Simulation summary

1. beta-Ga2O3 [C2/m], Ca on Ga's site, on the 4i site with 6 O neighbours at a mean 2.00 Å: DD-RSH-CAM Ca dopant offset from the lattice site at q = +1 0.08 Å